DFT results

Within DFT-PBEsol, B2 CoFe (uniaxially strained by +2% along [111]) is found to have a DOS near EF (about ±0.2 eV) of 0.753 states/eV per atom, a ⟨vF⟩ of 3.698 10⁵ m/s, a spin polarisation near the Fermi level of -59.28 %, a largest local spin magnetic moment μ_spin of 2.726 μB, a strain energy of 4.428 meV/atom and a σ (uniaxial, tension positive) of 6.580 GPa. Measurements on unstrained CoFe (Pm-3m) find an ordered moment of 2.9 μB (for Fe).
Within DFT (LDA), CMoNTi (P3m1) is found to have a DOS near EF (about ±0.2 eV) of 0.886 states/eV per atom and a ⟨vF⟩ of 2.594 10⁵ m/s.
CNbSiSn (R3m) (at 3 gigapascals) was studied in DFT-PBE, where its DOS near EF (about ±0.2 eV) equals 0.718 states/eV per atom.
Within DFT-PBE, ordered MnSi0.25Ge0.75 (R3) ((11-20) biaxial strain, ε = +3%) is found to have a DOS near EF (about ±0.2 eV) of 0.491 states/eV per atom, a spin polarisation near the Fermi level of -21.38 %, a largest local spin magnetic moment μ_spin of 2.166 μB, a strain energy of 17.95 meV/atom and a mean in-plane stress σ∥ (positive = tensile) of 7.254 GPa.
Co2MoTi (Cmmm) was studied in DFT-PBE, where its DOS near EF (about ±0.2 eV) equals 1.045 states/eV per atom and its ⟨vF⟩ equals 3.387 10⁵ m/s.
Within DFT-PBEsol, Co2IrPd2Si5 (P4mm) (at 6 gigapascals) is found to have a DOS near EF (about ±0.2 eV) of 0.555 states/eV per atom.
Within MS2, PtCoNiSi6 (I4mm) is found to have a DOS near EF (about ±0.2 eV) of 0.147 states/eV per atom.
beta-tungsten monoboride (Cmcm) (uniaxially strained by +0.75% along [001]) was studied in rev-vdW-DF2, where its DOS near EF (about ±0.2 eV) equals 0.397 states/eV per atom and its ⟨vF⟩ equals 6.689 10⁵ m/s.
Within DFT-PBEsol, Al2FeO6Ru (R3) ((0001) biaxial strain, ε = +0.75%) (remark: doubtful) is found to have a DOS near EF (about ±0.2 eV) of 0.756 states/eV per atom, a spin polarisation near the Fermi level of -6.02 %, a largest local spin magnetic moment μ_spin of 3.465 μB, a strain energy of 1.123 meV/atom and a mean in-plane stress σ∥ (positive = tensile) of 2.907 GPa.
Within AM05, Co3FeMnPd3 (P4mm) (same cell size and shape as MnFeCo3Ni3) is found to have a DOS near EF (about ±0.2 eV) of 1.196 states/eV per atom, a spin polarisation near the Fermi level of 26.56 % and a largest local spin magnetic moment μ_spin of 2.711 μB.
Within PW91, RhAl5 (Amm2) (-1.5% uniaxial strain along [010]) is found to have a DOS near EF (about ±0.2 eV) of 0.418 states/eV per atom.
ZrSi2-type hafnium digermanide (+1% (001) biaxial strain, out-of-plane dimension fixed) was studied in LAK, where its DOS near EF (about ±0.2 eV) equals 0.274 states/eV per atom.
Within WC, Mo6PtSi (Pm-3) (remark: doubtful) is found to have a DOS near EF (about ±0.2 eV) of 0.436 states/eV per atom.
YNiC2 (Amm2) (-3% biaxial strain in the (001) plane, other dimensions held) was studied in DFT-PBEsol, where its DOS near EF (about ±0.2 eV) equals 0.339 states/eV per atom, its ⟨vF⟩ equals 3.405 10⁵ m/s, its strain energy equals 28.00 meV/atom and its mean in-plane stress σ∥ (positive = tensile) equals -13.40 GPa.
A sheet of ZrSnTe4 was studied in r2SCAN+SOC, where its DOS near EF (about ±0.2 eV) equals 0.291 states/eV per atom and its mean 2D Young's modulus equals 34.62 N/m.
Within DFT (LDA), Ag3CSc (Pm-3m) is found to have a DOS near EF (about ±0.2 eV) of 0.827 states/eV per atom, a modulus of rigidity (Hill average) of 39.48 GPa, a Hill-averaged Young's modulus of 108.3 GPa, a c11 of 226.4 GPa, a c12 of 98.56 GPa and a c44 of 28.29 GPa.